formula, symmetry, method, remark, ΔE_mix vs. R-3c LaNiO3 and R-3c LaCoO3 [meV/atom]
La2CoNiO6, R-3, optB88-vdW, doubtful: it includes the strain energy of another functional's geometry, 11.84